Simulation summary

Task: estimate the r2SCAN+U result for monoclinic BaCaMnF$_7$ in P2$_1$/c.
Answer: hole mass (along a) 13 m_e

Q: What does r2SCAN+rVV10 give for NaLiHfBr6 in P-31c?
A: The hole mass (in the ab plane) is 12 m_e and the hole mass (along c) is 1.1 m_e.